Simulation summary

crystal  case  functional  result
gaseous CH3N(CH3)CH2CH2NCH2  -  PBE0-D3(BJ)  shortest carbon-hydrogen distance 1.090 Å; length of the longest C-H bond 1.10 Å; shortest carbon-nitrogen distance 1.260 Å; length of the longest C-N bond 1.45 Å; C-C distance 1.52 Å
gaseous (CH3)2NNH2  -  PBE0-D3(BJ)  shortest carbon-hydrogen distance 1.090 Å; length of the longest C-H bond 1.11 Å; shortest carbon-nitrogen distance 1.440 Å; length of the longest C-N bond 1.45 Å; N-N distance 1.41 Å; shortest nitrogen-hydrogen distance 1.010 Å
gaseous CH2NCCH  -  PBE0-D3(BJ)  shortest carbon-hydrogen distance 1.060 Å; length of the longest C-H bond 1.09 Å; C-C distance 1.20 Å; shortest carbon-nitrogen distance 1.270 Å; length of the longest C-N bond 1.33 Å
gaseous dmamp⁺  singlet, rearranged, cation of: 1-dimethylamino-2-methyl-2-propoxyl radical  ωB97X-D3(BJ)  distance between the closest pair of carbon and hydrogen atoms 1.092 Å; distance between the closest pair of carbon and nitrogen atoms 1.273 Å; shortest C-C distance 1.530 Å; distance between the closest pair of carbon and oxygen atoms 1.430 Å
gaseous (SiMe2OMe)2O⁺  doublet, rearranged, cation of: 1,3-dimethoxytetramethyldisiloxane  ωB97X-D3(BJ)  distance between the closest pair of carbon and hydrogen atoms 1.097 Å; distance between the closest pair of carbon and oxygen atoms 1.342 Å; distance between the closest pair of silicon and oxygen atoms 1.612 Å; distance between the closest pair of silicon and carbon atoms 1.832 Å
gaseous CH3CHCO  -  PBE0-D3(BJ)  shortest carbon-hydrogen distance 1.080 Å; length of the longest C-H bond 1.09 Å; d_min(C-C) 1.310 Å; upper end of the C-C bond length range 1.50 Å; C-O bond distance 1.16 Å
gaseous n-C3F7OCH3⁻  doublet, in loosely held pieces, anion of: heptafluoropropyl methyl ether  ωB97X-D3(BJ)  distance between the closest pair of carbon and hydrogen atoms 1.094 Å; distance between the closest pair of carbon and oxygen atoms 1.237 Å; distance between the closest pair of carbon and fluorine atoms 1.339 Å; shortest C-C distance 1.555 Å
gaseous CH3NCH2  -  PBE0-D3(BJ)  shortest carbon-hydrogen distance 1.090 Å; length of the longest C-H bond 1.10 Å; shortest carbon-nitrogen distance 1.260 Å; length of the longest C-N bond 1.44 Å